LAK on r²SCAN geometries run on amorphous In-Zn oxide (In:Zn = 1:1), Zn atom (bonded to 4 O at 1.92 to 2.04 Å), defect-free, quenched sample 5 (remark: such values missed their lab check; a learned potential made the glass) finished: zinc-67 quadrupolar coupling C_Q = 21.7 MHz
HSE06 on r²SCAN geometries run on amorphous Ga-Zn oxide (Ga:Zn = 1:1), Zn atom (bonded to 4 O; 3.80 Å from the defect) at an O vacancy holding two H (charge 0; as two H on metals; the missing O was bonded to 1 Ga and 2 Zn; nearest metals Ga at 1.8 Å, Zn at 2.0 Å, Zn at 2.1 Å, Zn at 2.8 Å and Zn at 3.7 Å) (remark: such values missed their lab check; a learned potential made the glass) finished: zinc-67 quadrupolar coupling C_Q = -32.9 MHz
LAK on r²SCAN geometries run on In-Ga-Zn oxide (amorphous, 1:1:2 metal atomic ratio), Zn atom (bonded to 4 O; 2.85 Å from the defect) at an O vacancy holding one H (charge -1; as H on metal; the missing O was bonded to 1 In and 3 Zn; nearest metals Zn at 1.7 Å, In at 1.8 Å, Zn at 2.2 Å, Zn at 2.5 Å and Zn at 3.5 Å) (remark: such values missed their lab check; a learned potential made the glass; it may ionize in a larger cell; metals trap two of the electrons, and in HSE06 such forms are almost never as stable as charge +1) finished: zinc-67 quadrupolar coupling C_Q = 26.8 MHz
r2SCAN run on amorphous Ga-Zn oxide (Ga:Zn = 1:2), Zn atom (bonded to 2 O and 2 H; to 3 O without the defect; 1.55 Å from the defect) at an O vacancy holding two H (charge 0; as two H on metals; the missing O was bonded to 4 Zn; nearest metals Zn at 1.6 Å, Zn at 1.8 Å, Zn at 2.3 Å, Zn at 2.6 Å and Zn at 3.4 Å) (remark: such values missed their lab check; a learned potential made the glass; the sign means little, as η is near 1) finished: zinc-67 quadrupolar coupling C_Q = 15.2 MHz, electric-field-gradient (EFG) asymmetry η = 0.92